First-principles data

Compound; Space group; Case; Theory; Result
AgCuAuInBi2; No. 6; superlattice with 2/2 periodicity; DFT (r2SCAN); "mean distance from Au to its 8 nearest neighbours 2.911 Å; mean distance from Cu to its 8 nearest neighbours 2.796 Å"
PdAuSn8; No. 13; superlattice with 2/2 periodicity; DFT (r2SCAN); "mean distance from Au to its 8 nearest neighbours 2.897 Å; mean distance from Pd to its 8 nearest neighbours 2.812 Å"